Compound; Space group; Case; Method; Result
CH3N3O2Se; P-1; at 8 GPa; HSE06+D3(BJ); calculated band gap 4.81 eV
hexagonal chloroform; P6₃; at 8 GPa; B3PW91; calculated band gap 6.62 eV
tetragonal intermetallic Co₃Pt₄Cu; P4/mmm; -; vdW-DF-cx; "density of electronic states g(E) within roughly 0.2 eV on either side of the Fermi level 0.995 states/eV per atom; degree of spin polarisation around EF -58.02 %; largest local magnetic moment (spin contribution) 1.893 μ_B"
La2Y3LuO9; P3m1; +1.6% biaxial strain in the (10-10) plane; DFT (PBEsol); mean atomic volume 14.2 Å³/atom
orthorhombic indium tantalate; Cmcm; under biaxial strain of -2.4% in the (001) plane, other dimensions fixed; AM05; conduction-band effective mass 0.59 m_e
Mg2ZnBN3; P63/mmc; -1.5% biaxial strain in the (0001) plane; hybrid DFT (HSE06); "a-axis lattice constant 3.402 Å; unit cell dimension c 16.56 Å; theoretical density 3.338 g cm⁻³; mean nearest-neighbour distance 1.729 Å; d_min(Mg–first shell) 2.087 Å; maximum distance from Mg to its first-shell neighbors 2.103 Å"
monoclinic Bi₃SbS₃; P2₁/m; (100) plane strained biaxially by +2%; DFT (LDA); conduction-band effective mass 0.18 m_e
Mn3Co4Sn; P4/mmm; -; DFT (PBEsol); calculated band gap 0.00 eV